DFT results

ScAgGeS3 (space group Cmcm) | DFT-r2SCAN | shear modulus μ 24.1 GPa | tensile modulus 61.9 GPa | Poisson's ratio ν 0.28 | density ρ 4.22 g/cm^3 | K 41.4 GPa | universal anisotropic index 1.9
RhBaPF (space group P4/nmm) | DFT-r2SCAN | magnetization M 0.1 Bohr magnetons per atom
Zn2Sr2Si3 (space group Cmcm) | DFT-r2SCAN | shortest Si–Si bond length 2.36 angstrom | minimum zinc–silicon bond distance d_min 2.51 angstrom | minimum strontium–zinc bond distance d_min 3.18 angstrom | minimum strontium–silicon bond distance d_min 3.20 angstrom
SbOF (space group P2_1/c) | r2SCAN+rVV10 | calculated bandgap energy 3.7 eV
Zn8Pd3Y3 (space group Immm) | DFT-r2SCAN | average Bader volume of Y 15.8 Å3 | average Bader volume of Pd 20.5 Å3 | average Bader volume of Zn 17.1 Å3
Zr2Ni2Si3 (space group Cmcm) | DFT-r2SCAN | mean ε2 over 800–2500 nm (interband only, no Drude term) 35
AuRhNbTi (space group P4mm) | DFT-r2SCAN | reflectance at 450 nm 53 % | reflectance at 550 nm 58 % | reflectance at 633 nm 61 % | reflectance at 650 nm 61 %
Ga2Si2O7 (space group C2/m) | DFT-r2SCAN | conduction-band effective mass 14° off the bc-plane normal 0.38 m_e | electron effective mass along [010] 0.39 m_e | electron m* at 14° relative to the c axis 0.46 m_e
Zn5Pd (space group Pmmn) | DFT-r2SCAN | mean Bader charge on palladium atoms -0.67 e | mean Bader charge on zinc atoms 0.13 e
(H3O)SO3Cl (space group Pnma) | r2SCAN+rVV10 | effective mass of holes in the a direction 4.3 m_e | m_h* along b 5.4 m_e | m*_h,∥c 9.2 m_e
Ni15NbSi4 (space group P4/mmm) | DFT-r2SCAN | imaginary dielectric function ε_2 (interband only) at 3 eV 13 | imaginary dielectric function ε_2 (interband only) at 5 eV 8.0
C14H12O5 (space group P-1) | r2SCAN+rVV10 | energy above the convex hull 216 meV per atom | atomisation energy per atom 5.17 eV atom⁻¹ | density ρ 1.54 g/cm^3